DFT results

compound; symmetry; system; method; remark; result
chalcopyrite CuBSe2; I-42d, no. 122; -; HSE06 hybrid DFT; -; calculated band gap 2.41 eV
rhombohedral manganese sulfide; R-3m, no. 166; constrained to the MnSe lattice; DFT (PBEsol); -; net moment 0.00 μB/atom
tetragonal antimonyl iodide; P4/nmm, no. 129; -; rev-vdW-DF2; -; median energy of the optical transitions 3.997 eV
trigonal Ni2CuIn2; P-3m1, no. 164; -; DFT (PBEsol); -; density of states within about 0.2 eV of the Fermi level 0.585 states/eV per atom
rhombohedral YAgSe2; R-3m, no. 166; -; rVV10; doubtful; mean electron mass 0.16 m_e
triclinic MgCu2In2S5; P1, no. 1; chemically ordered, P1; PET-OMat-S (machine-learned potential); -; energy of formation -0.65 eV/atom
tetragonal CsMnSb; P4/nmm, no. 129; constrained to the RbMnSb lattice; DFT-LDA; -; net moment 0.00 μB/atom
Ca2Ni6Cu3Ag; Imm2; -; DFT (PBEsol); -; calculated band gap 0.00 eV
rhombohedral InAl4P4Sb; R3m, no. 160; +3% (0001) biaxial strain; HSE06 hybrid DFT; -; "lattice constant a 4.144 Å; lattice constant c 48.64 Å; density 3.226 g/cm³; mean distance to the nearest neighbour 2.407 Å; shortest distance from Sb to its first shell of neighbours 2.597 Å; longest distance from Sb to its first shell of neighbours 2.807 Å"
cubic silver arsenate; P-43n, no. 218; -; DFT (PBEsol); -; density of states within about 0.4 eV of the Fermi level 0.318 states/eV per atom
cubic CrRh3; Pm-3m, no. 221; -; PBEsol+SOC; -; "density of states within about 0.2 eV of the Fermi level 0.920 states/eV per atom; largest spin moment on one atom 1.674 μB; largest orbital moment on one atom, in size 0.019 μB"
trigonal NbWAl10; P312, no. 149; -; PBEsol+DMFT; -; calculated band gap 0.00 eV
monoclinic Na2ScSbSe2S2; P2/m, no. 10; -; DFT (PBEsol); -; energy of formation -1.16 eV/atom
monoclinic Ba5BiPO2; Cm, no. 8; -; DFT (PBEsol); -; volume 31.7 Å³/atom
tetragonal Ba2SnBi5; I4mm, no. 107; -; PET-OMat-S (machine-learned potential); -; "shear modulus (Hill average) 4.47 GPa; Young's modulus (Hill average) 12.72 GPa; elastic constant C11 41.17 GPa; elastic constant C12 25.67 GPa; elastic constant C13 23.63 GPa; elastic constant C33 28.55 GPa"
hexagonal NiWAs2; P63/mmc, no. 194; constrained to the NiWP2 lattice; mBEEF; -; density of states within about 0.2 eV of the Fermi level 0.233 states/eV per atom